Computed values

compound; system; theory; remark; oxygen K-edge photoabsorption cross section at peak 1 of 2 [Mb]; cross section at the 2nd of 2 maxima in the O K-edge NEXAFS [Mb]
amorphous phase of InGaZnO4 (3 K/ps quench); O atom (neighbours Ga at 1.89 Å (which has 5 O), Zn at 2.11 Å (5 O), In at 2.13 Å (6 O), In at 2.25 Å (6 O)), melt-quench model no. 8, without defects, 1 eV smearing, energy calibration from the experimental ZnO peak position; r2SCAN with a full core hole; "not checked against measurements; a learned potential made the glass"; 1.34; 0.77